Computed values

optB88-vdW on rev-vdW-DF2 geometries gives an ordered monolayer of the thiol C11H24S (R-SH → RS* + ½ H2, R = undecyl) on clean platinum (111) surface (remark: not checked against measurements; a small difference, which magnifies errors) an incremental reaction energy per added molecule (3.75 → 4.28 nm⁻², negative if exothermic) of -2.2 eV and an incremental reaction energy per added molecule (4.28 → 5.00 nm⁻², negative if exothermic) of -1.8 eV.

r²SCAN on r²SCAN+rVV10 geometries gives a Cl atom (in AlCl; bonded to Al) of reacted AlCl3 (split into AlCl (on W) and 2 × Cl (on W)) on bare W(110) surface (adsorbed at an areal density of 0.88/nm²) (remark: other products may be lower; a charge-transfer final state, so the main line may lie higher) a final-state Bader charge of Cl, including the core-hole charge of -0.07 e and an adsorbate's uptake of Bader electrons in response to core ionisation (overstates the charge transfer) of 0.91.

LAK on r²SCAN geometries gives an O atom (bonded to 1 In and 3 Zn at 1.96 to 2.28 Å) in amorphous indium gallium zinc oxide with an atomic ratio of In:Ga:Zn = 1:1:4 (pristine structure from quench run 2) (remark: such values missed their lab check; a learned potential made the glass) a ¹⁷O quadrupole coupling C_Q (eQV_zz/h) of 3.91 MHz.

ωB97X-D3(BJ) predicts that gaseous BCl3(OH2) (name: aquatrichloroboron) has a net atomic charge of boron in the Hirshfeld scheme of 0.10 e, an algebraically smallest Hirshfeld charge of an individual chlorine atom of -0.17 e, a most positive Cl net atomic charge by Hirshfeld partitioning of -0.14 e and a Hirshfeld charge on the aqua ligand of 0.35 e.

ωB97M-V//ωB97X-D3(BJ) predicts that the gas-phase EI fragmentation C$_{2}$F$_{3}$I + e⁻ → [CFICF]⁺ (rearrangement ion) + F + 2e⁻ (parent molecule: trifluoroiodoethylene) has a minimum energy thermochemically required for the reaction at 0 K of 14.37 eV.

optB88-vdW on rev-vdW-DF2 geometries gives an ordered monolayer of the thiol C4H10S (R-SH → RS* + ½ H2, R = butyl) on bare Au(111) (4.58 molecules per nm², 1 per cell) (remark: this kind of calculation missed its lab check; without the metal adatoms that real thiolates bind; such changes were mostly too negative; noisy by about 0.05 eV; without the herringbone reconstruction) a ΔΦ of -1.43 eV.

optB88-vdW//rev-vdW-DF2 predicts that the reaction Al(MeCp)(CH3)* → Al(CH3)* + (MeCp)* on Al/Sc-terminated Al3Sc(111) (remark: the same calculation in rev-vdW-DF2 missed its lab check; the saddle has no imaginary mode on a rigid slab) has an activation energy (E$_{a}$) relative to the adsorbed reactant state of 0.13 eV.

r²SCAN+rVV10 predicts that the reaction [C5H4N]* + Hf(NMe2)4 → NMe2* + [C5H4N]Hf(NMe2)3* (Hf(NMe2)4 = tetrakis(dimethylamido)hafnium) at a full inhibitor layer of pyridine (bound by pyridine → C5H4N* + ½ H2; 4.6 per nm²) on bare Mo(110) (1.54 nm² cell) (remark: not checked against measurements; a structure isn't fully relaxed; from a constrained structure, not a true saddle) has a transition-state energy relative to the separated reactants of 2.84 eV and an activation barrier relative to the adsorbed state of 3.54 eV.

harmonic transition-state theory on optB88-vdW//rev-vdW-DF2 predicts that the reaction AlF* + H* → Al* + HF* on Ir(111) (remark: the same calculation in rev-vdW-DF2 missed its lab check on barriers; a lower minimum lies just before the saddle; no saddle was found on the path) has a log10 of the forward rate constant in s⁻¹ at 200 °C, per site at unit coverages of -12.3, a log10 of the forward rate constant in s⁻¹ at 300 °C, per site at unit coverages of -7.5 and a log10 of the forward rate constant in s⁻¹ at 400 °C, per site at unit coverages of -4.1.

HSE06-D3//r²SCAN+rVV10 predicts that WCl$_{6}$ on hydroxylated α-quartz SiO$_{2}$(0001) with 9.7 geminal (Q2) silanols per nm² (adsorbed without dissociation, 0.70/nm²) (remark: the same calculation in r2SCAN+rVV10 missed its lab check) has an adsorption energy E$_{ads}$ (negative = exothermic) of -0.50 eV.

ωB97M-V/SMD//B3LYP-D4 predicts that the second intermediate in the aqueous cleavage of the Si-C bond of Si(OH)3-CH2SiH3 (a cluster model of SiC or SiCO) by acid hydrolysis with H3O⁺ (1 further explicit water, etchant at 1 mol/L, dissociative path; at this point: with the bond broken and nothing in its place) has an IAO atomic charge at the Si centre of 1.93 e and an IAO charge on the leaving C of -0.89 e.

CCSD(T)//ωB97X-D3(BJ) gives the gas-phase dissociative electron attachment e⁻ + SnEtCl → SnCl⁻ + C2H5 (remark: not checked against measurements) a minimum energy thermochemically required for the reaction at 0 K of 0.83 eV.